DFT results

SiH2N(CH3)2* → SiHN(CH3)2* + H* on the Si-terminated CoSi2(111) surface was studied in rev-vdW-DF2, where its Si-H bond length in the transition state (breaking bond) equals 2.15 Å, its rigid-slab imaginary frequency at the first-order saddle point, given as a positive number equals 299 cm^-1, its q_Bader(ads) at the TS equals -0.43 e and its ZPE correction to Ea,fwd equals -0.09 eV.